the aqueous cleavage of the In-O bond of In(OH)2(H2O)-OIn(OH)2(H2O) (a cluster model of In2O3) by HO2⁻ (keeping its O-O bond), 3 further explicit waters, etchant at 1 mol/L, a path on which the metal first binds the new group / LC-ωPBE-D3(BJ)/SMD//B3LYP-D4 (remark: this method missed its lab check; includes the metal's uptake of water; the metal may hold too few waters; forms with a further bridge, which can be much lower, were left out) / Gibbs energy of the reactant complex relative to the separated reactants (25 °C): -71.2 kJ/mol / Gibbs energy of the third transition state relative to the separated reactants (In-O breaks, 25 °C): -33.8 kJ/mol / Gibbs energy of the product complex relative to the separated reactants (25 °C): -40.2 kJ/mol
Si–O bond cleavage in the low-k organosilicate cluster model Si(CH₃)₂(OH)–OSi(OH)₃ by OH⁻ with N(CH₃)₄⁺ in aqueous solution, with 3 extra water molecules treated explicitly, 1 mol L⁻¹ preassembled etchant, via an associative pathway / LC-ωPBE-D3(BJ)/SMD//B3LYP-D4 (remark: this method missed its lab check) / Gibbs energy of the reactant complex relative to the separated reactants (25 °C): -32.6 kJ/mol / Gibbs energy of the first transition state relative to the separated reactants (Si-O forms and H transfer, 25 °C): 49.0 kJ/mol / Gibbs energy of the intermediate relative to the separated reactants (adduct, 25 °C): 36.0 kJ/mol / Gibbs energy of the second transition state relative to the separated reactants (Si-O breaks, 25 °C): 57.2 kJ/mol / Gibbs energy of the product complex relative to the separated reactants (25 °C): -7.7 kJ/mol
Si–N bond cleavage by aqueous OH⁻ in the silicon nitride cluster model Si(NH₂)₃-NH₂, explicit solvation by 4 further H2O, 1 mol dm⁻³ etchant, by an associative mechanism / PBE0-D3(BJ)/SMD//B3LYP-D4 (remark: this method missed its lab check) / Gibbs energy of the reactant complex relative to the separated reactants (25 °C): 20.5 kJ/mol / Gibbs energy of the first transition state relative to the separated reactants (Si-O forms, 25 °C): 62.7 kJ/mol / Gibbs energy of the first intermediate relative to the separated reactants (adduct, 25 °C): 35.5 kJ/mol / Gibbs energy of the second intermediate relative to the separated reactants (adduct, 25 °C): 11.2 kJ/mol / Gibbs energy of the third transition state relative to the separated reactants (Si-N breaks, 25 °C): 16.7 kJ/mol / Gibbs energy of the product complex relative to the separated reactants (25 °C): -48.1 kJ/mol
wet-chemical oxidation of silicon by an aqueous HF/H₂O₂ mixture as modeled at the Si-Si bond of the SiH(OH)₂-SiH₃ cluster, 3 additional explicit water molecules, 1 M preassociated etchant, stepwise oxidation / ωB97M-V/C-PCM//B3LYP-D4 (remark: this method missed its lab check) / Gibbs energy of the reactant complex relative to the separated reactants (25 °C): 16.2 kJ/mol / Gibbs energy of the intermediate relative to the separated reactants (adduct, 25 °C): 69.8 kJ/mol / Gibbs energy of the second transition state relative to the separated reactants (Si-O forms, Si-Si breaks, O-O breaks and 2 H transfers, 25 °C): 93.6 kJ/mol / Gibbs energy of the product complex relative to the separated reactants (25 °C): -543.1 kJ/mol
aqueous cleavage of the Si-P bond of SiH2(OH)-PH2 (a cluster model of phosphorus-doped silicon) by F⁻ with NH4⁺, with 3 extra water molecules treated explicitly, 1 mol L⁻¹ preassembled etchant, via an associative pathway / LC-ωPBE-D3(BJ)/SMD//B3LYP-D4 (remark: this method missed its lab check) / Gibbs energy of the reactant complex relative to the separated reactants (25 °C): 19.2 kJ/mol / Gibbs energy of the first transition state relative to the separated reactants (Si-F forms, 25 °C): 40.6 kJ/mol / Gibbs energy of the first intermediate relative to the separated reactants (adduct, 25 °C): 31.0 kJ/mol / Gibbs energy of the second transition state relative to the separated reactants (Si-P breaks, 25 °C): 55.8 kJ/mol / Gibbs energy of the second intermediate relative to the separated reactants (with the bond broken and a new group on the center, 25 °C): 39.3 kJ/mol / Gibbs energy of the product complex relative to the separated reactants (25 °C): -41.1 kJ/mol
aqueous-phase scission of the silicon–oxygen bond in SiF₃-OSi(OH)₃ (a molecular model for SiO₂) by the F⁻ ion, explicit solvation by 2 further H2O, 1 mol dm⁻³ etchant, by an associative mechanism / ωB97M-V/SMD//B3LYP-D4 (remark: this method missed its lab check) / Gibbs energy of the reactant complex relative to the separated reactants (25 °C): -2.0 kJ/mol / Gibbs energy of the first intermediate relative to the separated reactants (adduct, 25 °C): -53.1 kJ/mol / Gibbs energy of the second transition state relative to the separated reactants (Si-O forms, 25 °C): -32.6 kJ/mol / Gibbs energy of the second intermediate relative to the separated reactants (adduct, 25 °C): -44.7 kJ/mol / Gibbs energy of the third transition state relative to the separated reactants (2 H transfers, 25 °C): -6.8 kJ/mol / Gibbs energy of the third intermediate relative to the separated reactants (adduct, 25 °C): -23.5 kJ/mol
aqueous AlCl₂(H₂O)-NH₂ + OH⁻ reaction (Al–N cleavage, AlN cluster model), 3 additional explicit water molecules, 1 M etchant, hydrolysis / LC-ωPBE-D3(BJ)/SMD//B3LYP-D4 (remark: this method missed its lab check; includes the metal's uptake of water; the metal may hold too few waters) / Gibbs energy of the reactant complex relative to the separated reactants (25 °C): -49.3 kJ/mol / Gibbs energy of the transition state relative to the separated reactants (Al-N breaks, 25 °C): -16.8 kJ/mol / Gibbs energy of the product complex relative to the separated reactants (25 °C): -49.0 kJ/mol
the aqueous cleavage of the Ge-Ge bond of GeH(GeH3)2-GeH3 (a cluster model of germanium) by NH2O⁻, 3 further explicit waters, etchant at 1 mol/L, direct path with no adduct / ωB97M-V/C-PCM//B3LYP-D4 (remark: this method missed its lab check) / Gibbs energy of the reactant complex relative to the separated reactants (25 °C): 37.7 kJ/mol / Gibbs energy of the intermediate relative to the separated reactants (with the bond broken and a new group on the center, 25 °C): 85.7 kJ/mol / Gibbs energy of the second transition state relative to the separated reactants (H transfer, 25 °C): 127.6 kJ/mol / Gibbs energy of the product complex relative to the separated reactants (25 °C): 45.2 kJ/mol
the aqueous oxidation of the Si-H bond of Si(OSiH3)(SiH3)2-H (a cluster model of silicon's native oxide) by H2O2 with HCl, 3 further explicit waters, etchant at 1 mol/L, its parts already together, multistep oxidation / PBE0-D3(BJ)/SMD//B3LYP-D4 (remark: this method missed its lab check) / Gibbs energy of the reactant complex relative to the separated reactants (25 °C): 31.4 kJ/mol / Gibbs energy of the intermediate relative to the separated reactants (adduct, 25 °C): 105.5 kJ/mol / Gibbs energy of the second transition state relative to the separated reactants (H-O forms, Si-H breaks, O-O breaks and H transfer, 25 °C): 102.6 kJ/mol / Gibbs energy of the product complex relative to the separated reactants (25 °C): -422.3 kJ/mol
cleavage of the Cd–Se bond by HCl in water for the Cd(OH)(H₂O)₂-SeH cluster model of CdSe, pathway with the new ligand coordinating to the metal first, 3 additional explicit waters, preformed etchant complex at 1 mol/L / PBE0-D3(BJ)/SMD//B3LYP-D4 (remark: this method missed its lab check; includes the metal's uptake of water; the metal may hold too few waters) / Gibbs energy of the reactant complex relative to the separated reactants (25 °C): -70.9 kJ/mol / Gibbs energy of the first transition state relative to the separated reactants (Cd-Cl forms and Cd-O breaks, 25 °C): -56.1 kJ/mol / Gibbs energy of the intermediate relative to the separated reactants (with the bond whole and a new group other than water on the metal, 25 °C): -90.3 kJ/mol / Gibbs energy of the second transition state relative to the separated reactants (Cd-Se breaks, 25 °C): -31.4 kJ/mol / Gibbs energy of the product complex relative to the separated reactants (25 °C): -36.2 kJ/mol
the aqueous cleavage of the Si-C bond of SiF3-CH2Si(OH)3 (a cluster model of SiC or SiCO) by OH⁻, 3 further explicit waters, etchant at 1 mol/L, associative path / LC-ωPBE-D3(BJ)/SMD//B3LYP-D4 (remark: this method missed its lab check) / Gibbs energy of the reactant complex relative to the separated reactants (25 °C): -7.5 kJ/mol / Gibbs energy of the first transition state relative to the separated reactants (2 Si-O bonds form and H transfer, 25 °C): 44.9 kJ/mol / Gibbs energy of the intermediate relative to the separated reactants (adduct, 25 °C): -14.8 kJ/mol / Gibbs energy of the second transition state relative to the separated reactants (Si-C breaks and H transfer, 25 °C): 77.9 kJ/mol / Gibbs energy of the product complex relative to the separated reactants (25 °C): -149.4 kJ/mol
In-P bond-breaking step in wet etching of InP (modeled by the In(OH)₂(H₂O)-PH₂ cluster) by liquid water, hydrolysis in pure water, 4 additional explicit water molecules / ωB97M-V/C-PCM//B3LYP-D4 (remark: this method missed its lab check; includes the metal's uptake of water; the metal may hold too few waters) / Gibbs energy of the reactant complex relative to the separated reactants (25 °C): -23.7 kJ/mol / Gibbs energy of the intermediate relative to the separated reactants (with the bond whole and no new group other than water on the metal, 25 °C): 14.9 kJ/mol
the aqueous cleavage of the Ge-O bond of Ge(GeH3)(OH)2-OGeH3 (a cluster model of germanium's native oxide) by water, 3 further explicit waters, in pure water, associative path / PBE0-D3(BJ)/SMD//B3LYP-D4 (remark: this method missed its lab check) / Gibbs energy of the reactant complex relative to the separated reactants (25 °C): 12.5 kJ/mol / Gibbs energy of the first transition state relative to the separated reactants (Ge-O forms and 2 H transfers, 25 °C): 85.8 kJ/mol / Gibbs energy of the intermediate relative to the separated reactants (adduct, 25 °C): 43.7 kJ/mol / Gibbs energy of the product complex relative to the separated reactants (25 °C): 17.5 kJ/mol
aqueous cleavage of the Si-N bond of Si(OSi(OH)3)(OH)2-NHSiH3 (a cluster model of nitride with silica on it) by HO2⁻ (keeping its O-O bond), explicit solvation by 3 further H2O, 1 mol dm⁻³ etchant, by an associative mechanism / r²SCAN-D4/SMD//B3LYP-D4 (remark: this method missed its lab check) / Gibbs energy of the reactant complex relative to the separated reactants (25 °C): -30.0 kJ/mol / Gibbs energy of the first transition state relative to the separated reactants (Si-O forms, 25 °C): 2.4 kJ/mol / Gibbs energy of the first intermediate relative to the separated reactants (adduct, 25 °C): -11.0 kJ/mol / Gibbs energy of the second transition state relative to the separated reactants (H transfer, 25 °C): 7.2 kJ/mol / Gibbs energy of the second intermediate relative to the separated reactants (adduct, 25 °C): -17.6 kJ/mol / Gibbs energy of the third transition state relative to the separated reactants (Si-N breaks, 25 °C): -7.5 kJ/mol
Si-H bond cleavage in SiH₂(GeH₃)-H (SiGe cluster model) by aqueous NH₂O⁻, explicit solvation by 3 further H2O, 1 mol dm⁻³ etchant, by an associative mechanism / DLPNO-CCSD(T)/CBS//B3LYP-D4 plus ωB97M-V/SMD solvation (remark: this method missed its lab check) / Gibbs energy of the reactant complex relative to the separated reactants (25 °C): 31.3 kJ/mol / Gibbs energy of the intermediate relative to the separated reactants (adduct, 25 °C): 5.6 kJ/mol / Gibbs energy of the second transition state relative to the separated reactants (Si-H breaks and H transfer, 25 °C): 81.2 kJ/mol / Gibbs energy of the product complex relative to the separated reactants (25 °C): -53.7 kJ/mol
attack of two HF molecules in water that cleaves the Al–N bond of Al(OH)₂(H₂O)-NHAl(OH)₂(H₂O) (a molecular model of AlN), pathway with the new ligand coordinating to the metal first, 3 additional explicit waters, preformed etchant complex at 1 mol/L / r²SCAN-D4/SMD//B3LYP-D4 (remark: this method missed its lab check; includes the metal's uptake of water; the metal may hold too few waters; forms with a further bridge, which can be much lower, were left out) / Gibbs energy of the reactant complex relative to the separated reactants (25 °C): -48.1 kJ/mol / Gibbs energy of the first transition state relative to the separated reactants (Al-F forms, 25 °C): -30.8 kJ/mol / Gibbs energy of the first intermediate relative to the separated reactants (with the bond whole and a new group other than water on the metal, 25 °C): -84.2 kJ/mol / Gibbs energy of the second transition state relative to the separated reactants (Al-F forms, 25 °C): -48.6 kJ/mol / Gibbs energy of the product complex relative to the separated reactants (25 °C): -146.2 kJ/mol
aqueous-phase oxidation by Cl₂ of the Si-H bond in silicon modeled as a Si(SiH₃)₃-H cluster, 3 further explicit waters, etchant at 1 mol/L / r²SCAN-D4/SMD//B3LYP-D4 (remark: this method missed its lab check) / Gibbs energy of the reactant complex relative to the separated reactants (25 °C): 30.2 kJ/mol / Gibbs energy of the product complex relative to the separated reactants (25 °C): -278.9 kJ/mol
aqueous oxidation of the Si-Sb bond of SiF3-SbH2 (a cluster model of antimony-doped silicon) by HO2⁻, extra explicit H2O: 3, etchant: 1 mol/L, reaction type: multistep oxidation / PBE0-D3(BJ)/SMD//B3LYP-D4 (remark: this method missed its lab check) / Gibbs energy of the reactant complex relative to the separated reactants (25 °C): 23.5 kJ/mol / Gibbs energy of the intermediate relative to the separated reactants (adduct, 25 °C): -46.9 kJ/mol / Gibbs energy of the second transition state relative to the separated reactants (Sb-O forms, Si-Sb breaks, O-O breaks and H transfer, 25 °C): -31.7 kJ/mol / Gibbs energy of the product complex relative to the separated reactants (25 °C): -460.6 kJ/mol
Si–Ge oxidation by HO₂⁻(aq) in SiGe modeled as the SiH₂(GeH₃)-GeH₃ cluster, extra explicit H2O: 4, etchant: 1 mol/L, reaction type: multistep oxidation / PBE0-D3(BJ)/SMD//B3LYP-D4 (remark: this method missed its lab check) / Gibbs energy of the reactant complex relative to the separated reactants (25 °C): 21.9 kJ/mol / Gibbs energy of the first transition state relative to the separated reactants (Si-O forms, 25 °C): 40.6 kJ/mol / Gibbs energy of the intermediate relative to the separated reactants (adduct, 25 °C): 21.5 kJ/mol / Gibbs energy of the second transition state relative to the separated reactants (Ge-O forms, Si-Ge breaks, O-O breaks and H transfer, 25 °C): 43.6 kJ/mol / Gibbs energy of the product complex relative to the separated reactants (25 °C): -400.0 kJ/mol
Ti-O bond-breaking step in wet etching of TiO₂ (modeled by the Ti(OH)₃-OTi(OH)₃ cluster) by liquid water, hydrolysis in pure water, 4 additional explicit water molecules / r²SCAN-D4/SMD//B3LYP-D4 (remark: this method missed its lab check; includes the metal's uptake of water; the metal may hold too few waters; forms with a further bridge, which can be much lower, were left out) / Gibbs energy of the reactant complex relative to the separated reactants (25 °C): -10.4 kJ/mol / Gibbs energy of the transition state relative to the separated reactants (Ti-O breaks, 25 °C): 37.0 kJ/mol / Gibbs energy of the product complex relative to the separated reactants (25 °C): 25.8 kJ/mol
low-k organosilicate cluster model Si(CH₃)₂O(SiH₂O)₂ (ring), Si-O bond of Si(CH₃)₂-O, aqueous cleavage by H₃PO₄, with 3 extra water molecules treated explicitly, 1 mol L⁻¹ etchant, direct pathway involving no adduct / ωB97M-V/C-PCM//B3LYP-D4 (remark: this method missed its lab check) / Gibbs energy of the reactant complex relative to the separated reactants (25 °C): 35.4 kJ/mol / Gibbs energy of the transition state relative to the separated reactants (Si-O forms, Si-O breaks and 3 H transfers, 25 °C): 110.2 kJ/mol / Gibbs energy of the product complex relative to the separated reactants (25 °C): 6.6 kJ/mol
silicon nitride wet-etch step in which water, aided by H₂SO₄, cleaves the Si-N bond of the model cluster Si(NHSiH₃)₂(OH)-NHSiH₃ in aqueous solution, with 3 extra water molecules treated explicitly, 1 mol L⁻¹ preassembled etchant, via an associative pathway / LC-ωPBE-D3(BJ)/SMD//B3LYP-D4 (remark: this method missed its lab check) / Gibbs energy of the reactant complex relative to the separated reactants (25 °C): 8.2 kJ/mol
the aqueous cleavage of the Sn-O bond of Sn(OH)3-OSn(OH)2CH3 (a cluster model of a tin-oxo resist) by H2O2 (keeping its O-O bond), 3 further explicit waters, etchant at 1 mol/L, a path on which the metal first binds the new group / PBE0-D3(BJ)/SMD//B3LYP-D4 (remark: this method missed its lab check; includes the metal's uptake of water; the metal may hold too few waters; forms with a further bridge, which can be much lower, were left out) / Gibbs energy of the reactant complex relative to the separated reactants (25 °C): -41.5 kJ/mol / Gibbs energy of the first transition state relative to the separated reactants (Sn-O forms, 25 °C): -7.3 kJ/mol / Gibbs energy of the second intermediate relative to the separated reactants (with the bond whole and a new group other than water on the metal, 25 °C): -35.4 kJ/mol / Gibbs energy of the third transition state relative to the separated reactants (Sn-O breaks, 25 °C): 2.0 kJ/mol / Gibbs energy of the product complex relative to the separated reactants (25 °C): -19.6 kJ/mol
Zr–N bond cleavage in ZrF₃-NH₂ (a cluster model of an oxidized zirconium nitride surface) by HF in aqueous solution, explicit solvation by 3 further H2O, 1 mol dm⁻³ etchant, mechanism in which the metal first coordinates the new ligand / LC-ωPBE-D3(BJ)/SMD//B3LYP-D4 (remark: this method missed its lab check; includes the metal's uptake of water; the metal may hold too few waters) / Gibbs energy of the reactant complex relative to the separated reactants (25 °C): -147.0 kJ/mol / Gibbs energy of the first transition state relative to the separated reactants (Zr-F forms and H transfer, 25 °C): -102.7 kJ/mol / Gibbs energy of the intermediate relative to the separated reactants (with the bond whole and a new group other than water on the metal, 25 °C): -180.9 kJ/mol / Gibbs energy of the second transition state relative to the separated reactants (Zr-N breaks, 25 °C): -134.6 kJ/mol / Gibbs energy of the product complex relative to the separated reactants (25 °C): -185.6 kJ/mol